Calculated properties

formula & symmetry & functional & result \\
\hline
WMoTi4C4 & #6 & r²SCAN & density 7.426 g/cm³; mean distance to the nearest neighbour 2.110 Å; lattice constant a 5.261 Å; lattice constant b 3.038 Å; lattice constant c 7.476 Å; β of the conventional cell 103.6 ° \\
TaAsS & P21/c & PBEsol & density 8.948 g/cm³; mean distance to the nearest neighbour 2.507 Å; lattice constant a 6.231 Å; lattice constant b 6.475 Å; lattice constant c 5.312 Å; β of the conventional cell 94.33 ° \\
Zn4HgS4Te & #160 & r²SCAN & density 5.297 g/cm³; mean distance to the nearest neighbour 2.383 Å; lattice constant a 3.979 Å; lattice constant c 49.23 Å; mean distance from the Hg site to its 4 nearest neighbours 2.533 Å \\
Cu3ZnO4 & #25 & r2SCAN+rVV10 & density 6.326 g/cm³; mean distance to the nearest neighbour 1.930 Å; lattice constant a 3.927 Å; lattice constant b 6.664 Å; lattice constant c 3.210 Å; mean distance from the Cu site to its 4 nearest neighbours 1.954 Å \\
strontium hexafluorozirconate (SrZrF6) & #149 & r²SCAN & density 3.337 g/cm³; mean distance to the nearest neighbour 2.068 Å; lattice constant a 5.586 Å; lattice constant c 5.391 Å; mean distance from the Zr site to its 6 nearest neighbours 2.017 Å \\
Al5Ta & #38 & r²SCAN & density 5.437 g/cm³; mean distance to the nearest neighbour 2.796 Å; lattice constant a 4.692 Å; lattice constant b 2.823 Å; lattice constant c 14.57 Å; mean distance from the Ta site to its 12 nearest neighbours 2.832 Å \\
SnGaCu & #129 & r²SCAN & density 7.334 g/cm³; mean distance to the nearest neighbour 2.616 Å; lattice constant a 4.352 Å; lattice constant c 6.024 Å; mean distance from the Sn site to its 4 nearest neighbours 2.754 Å \\
CoCuP & #216 & r²SCAN & density 6.999 g/cm³; mean distance to the nearest neighbour 2.278 Å; lattice constant a 5.261 Å; mean distance from the Cu site to its 4 nearest neighbours 2.278 Å \\
Cd2Li2K2Se3S & #5 & r²SCAN & density 3.838 g/cm³; mean distance to the nearest neighbour 2.776 Å; lattice constant a 6.018 Å; lattice constant b 14.00 Å; lattice constant c 6.019 Å; β of the conventional cell 90.18 ° \\
caesium dichlorobromide (CsBrCl2) & #166 & PBEsol & density 3.674 g/cm³; mean distance to the nearest neighbour 2.664 Å; lattice constant a 6.148 Å; lattice constant c 11.75 Å; mean distance from the Cs site to its 8 nearest neighbours 3.553 Å \\
InAuZr & #186 & r²SCAN & density 10.58 g/cm³; mean distance to the nearest neighbour 2.785 Å; lattice constant a 4.592 Å; lattice constant c 6.926 Å; mean distance from the In site to its 10 nearest neighbours 3.000 Å \\
NbTiP2 & #160 & r²SCAN & density 5.318 g/cm³; mean distance to the nearest neighbour 2.478 Å; lattice constant a 3.485 Å; lattice constant c 18.06 Å; mean distance from the Ti site to its 6 nearest neighbours 2.494 Å \\